| crystal | symmetry | case | functional | remark | result |
|---|---|---|---|---|---|
| single Mo adatom on the Cu_0.75Ag_0.25 top layer of Cu(100) | - | - | transition-state theory on PBEsol with r2SCAN+rVV10's prefactor | not checked against measurements; the adatom is metastable, as it's lower once it enters or rearranges the surface; the added element's arrangement is assumed; the prefactor is assumed, and may be tenfold off | single-path rate of place exchange between adatom and surface atom at 25 °C 120000 s⁻¹; single-path rate of place exchange between adatom and surface atom at 100 °C 3.8e+06 s⁻¹; single-path rate of place exchange between adatom and surface atom at 250 °C 1.9e+08 s⁻¹; single-path rate of place exchange between adatom and surface atom at 400 °C 1.7e+09 s⁻¹ |
| ordered Hf0.5Zr0.5O2 | Pc | N interstitial, polar orthorhombic phase, Hf and Zr in alternate (001) planes, charge 0, spin 1/2, about C1 symmetry, nucleus: Zr with 7 O at 2.03 to 2.27 Å, 4.58 Å from the atom with the most spin | HSE06 | the isotropic part is numerically unsure by about 3 MHz; the isotropic part lacks core polarization | ⁹¹Zr hyperfine interaction tensor eigenvalue closest to zero -4.74 MHz; intermediate-magnitude principal value of the ⁹¹Zr hyperfine tensor -4.83 MHz; ⁹¹Zr hyperfine interaction tensor eigenvalue of greatest magnitude -6.72 MHz |
| α-cristobalite SiO2(101) with a surface fluorine density of 4.9 nm⁻² | - | etch step (*O)3SiF + CHF3(g) → (*O)2SiF2 + *OCHF2 (CHF3 breaking the Si-O back bond), simulation box with 1.63 nm² in-plane area | r2SCAN+rVV10 | - | outward dipole moment of the cell with the products adsorbed, relative to the unreacted surface 0.12 e Å |
| two-atom system of uncharged As and Y in free space | - | lowest state found, E_int/Vnn, with Vnn the nuclear repulsion energy | scalar-relativistic r2SCAN | not checked against measurements | interatomic screening function at 0.3 Å separation 0.133; interatomic screening function at 0.35 Å separation 0.105; interatomic screening function at 0.4 Å separation 0.0831; interatomic screening function at 0.45 Å separation 0.0668; interatomic screening function at 0.5 Å separation 0.0550; interatomic screening function at 0.6 Å separation 0.0360 |
| gadolinium-doped wurtzite GaN (8.33% of cation sites) | - | (0001)-oriented film at +2% biaxial strain, single Ga44Gd4N48 special quasirandom structure, monodomain | r2SCAN | not checked against measurements | elastic stiffness constant C11 288 GPa; elastic stiffness constant C12 105 GPa; elastic stiffness constant C13 95 GPa; elastic stiffness constant C33 304 GPa; elastic stiffness constant C44 90 GPa |
| CH3NC(CH3)(O)NCH3* → CH3NC(CH3)O* + CH3N* on Ru(10-11) | - | - | harmonic transition-state theory on rev-vdW-DF2 | this method missed its lab check on barriers | log10(k1/s⁻¹), forward step, T = 200 °C 8.7; log10(k1/s⁻¹), forward step, T = 300 °C 9.6; log10(k1/s⁻¹), forward step, T = 400 °C 10.2; base-10 logarithm of the per-site reverse rate constant in s⁻¹ at 300 °C and unit coverages -4.1 |
| wurtzite zinc(II) oxide | P6_3mc | Zn-site Cu, charge 0, spin 1/2, about Cs symmetry, nucleus: Cu with 4 O at 1.89 to 2.01 Å, part of the defect and with the most spin | HSE06 | not checked against measurements; its structure isn't quite that of the measured centre | ⁶³Cu quadrupole coupling constant CQ -161 MHz; η 0.21 |
| bond-breaking step that turns adsorbed CHOH into adsorbed COH plus hydrogen adatom on N/Ti-terminated TiN(100) | - | - | rev-vdW-DF2 | - | C-H separation at the saddle point for the dissociating bond 2.07 Å; TS imaginary mode frequency with a frozen slab (absolute value) 337 cm-1; transition-state net Bader charge of the adsorbate -0.32 e; ZPE correction to the forward barrier -0.16 eV |
| splitting of the silicon model compound Si(SiH3)(OH)F-SiH3 at the Si-Si bond by the OH⁻ anion in water | - | 3 additional explicit H₂O, etchant at 1 mol L⁻¹, associative reaction path | ωB97M-V/C-PCM//B3LYP-D4 | this method missed its lab check; the change with temperature is unreliable | log₁₀(k_TST/s⁻¹) per bond (80 °C, [etchant] = 1 M) 7.1 |
| borosilicate glass (BSG) with 4 B atoms per 15 Si atoms (Si30B8O72 cell) | - | reaction B-O + HF → B-F + H-O of one molecule with one B-O bond, one typical scissile bond of 1.36 Å, first coordination shell of the attacked B: 3 O, of the leaving O: 1 B and 1 Si subtending 145° | r2SCAN+rVV10 | the glass is a bond-switching model; the attacked bond doesn't fully break | change in zero-point energy from the isolated gas molecule and empty glass to the transition state -0.02 eV; ZPE(products) − ZPE(free reactant molecule) − ZPE(empty glass) 0.11 eV |
| monoclinic zirconium oxide | P2_1/c | Zr-site Rh, net magnetization 0 μB (q = -1), 1 μB (q = -2) | DD-r2SCAN | one charge is never the lowest (negative U); such values missed their lab check | vertical photoluminescence energy for electron capture at charge -1 0.44 eV; vertical photoionization energy for electron emission from charge state -2 3.11 eV |
| Mo((CH3)3CN)(N(CH3)2) adsorbed on Mo(321) | - | - | optB88-vdW//rev-vdW-DF2 | the same calculation in rev-vdW-DF2 missed its lab check; a ligand is bound by another atom than usual | E_form using solid Mo and CH4, NH3 and H2 gases as references 1.52 eV |
| H_O (one H on an O site) in amorphous In-Ga-Zn oxide with In:Ga:Zn = 2:1:1 | - | H sitting 1.80 Å from the In it is bonded to, first O neighbour of H at 2.52 Å, defect in the +1 charge state | r2SCAN | a learned potential made the glass; this method's wavenumbers just missed their lab check | maximum harmonic vibrational wavenumber of H 1535 cm-1; Bader charge of H -0.43 e |
| Cu on Ta's site in amorphous Ta50Si20N30 | - | mean over sites | r2SCAN | not checked against measurements; a learned potential made the glass; sites were chosen for an easy hop of the host's atom | Eb(solute–V_Ta), neighbouring pair, positive for attraction 0.15 eV |
| bixbyite indium sesquioxide | - | In-site vanadium, In site surrounded by 6 O atoms averaging 2.19 Å away, m_tot(q = +2) = 0 μB, m_tot(q = +1) = 1 μB | r2SCAN | from an extrapolated curve; such values missed their lab check | E_rel (q = +1, from the q = +2 geometry) 0.85 eV; Huang–Rhys factor on the q = +1 potential energy surface, starting from the q = +2 structure 21 |
| PdSb2 | Pa-3 | r2SCAN structure | PBEsol + Boltzmann transport with a constant mean free path | not checked against measurements | three-axis-averaged transverse orbital Δρ/ρ(0) at Bℓ = 100 T nm (ℓ the mean free path) 3.6 %; three-axis-averaged transverse orbital Δρ/ρ(0) at Bℓ = 1000 T nm (ℓ the mean free path) 110 %; ordinary (orbital) longitudinal magnetoresistance averaged over three axes at a field–mean-free-path product of 100 T nm 0.94 %; ordinary (orbital) longitudinal magnetoresistance averaged over three axes at a field–mean-free-path product of 1000 T nm 12 % |